r²SCAN+U run on Sr4FeRuO8 (space group Cmmm, no. 65), evaluated at temperature T = 600 K finished: lattice thermal conductivity (kL) = 2.1 W m⁻¹ K⁻¹, monoisotopic lattice thermal conductivity = 2.1 W m⁻¹ K⁻¹, lattice thermal conductivity including grain-boundary scattering (100 nm grains) = 1.9 W m⁻¹ K⁻¹, phononic thermal diffusivity = 0.75 mm²/s, isochoric heat capacity Cv = 2.86 MJ/(m³ K), anharmonic phonon line width in % of frequency (heat-capacity-weighted average) = 7.8
r²SCAN + SOC run on hexagonal Sb2Te, holes (remark: The undoped crystal's own electrons and holes change the coefficient by 10 μV/K or more up to 10¹⁹ per cm³ at 300 K, up to 10²⁰ at 600 K and up to 10²⁰ at 900 K, and the second set's often at heavier doping and lower temperature too. Those values, of which some even have their sign reversed, hang on the gap, and on giving electrons and holes the same relaxation time. r2SCAN usually makes a gap too narrow) finished: S at carrier concentration 1e+18 cm⁻³ and T = 600 K = 16 μV/K, S at carrier concentration 1e+19 cm⁻³ and T = 600 K = 36 μV/K, S at carrier concentration 1e+20 cm⁻³ and T = 600 K = 104 μV/K, S at carrier concentration 1e+21 cm⁻³ and T = 600 K = 35 μV/K